interstitial Ga near the a-SiO₂/a-InGaZnO₄ interface (model 2), 0.5 Å into the amorphous InGaZnO4 from interface 2, bonded to 5 O at charge +3, bonded to 1 In + 3 O at charge +1 / r2SCAN meta-GGA (remark: one site in one model; one charge is only metastable; includes a wider rearrangement of the stack; the defect moves or rebonds away from this site; not converged with the cell's size; its depth differs with its charge; the same calculation in HSE06 missed its lab check) / thermodynamic transition level ε(+3/+2) relative to the valence band maximum of amorphous InGaZnO₄: 2.93 eV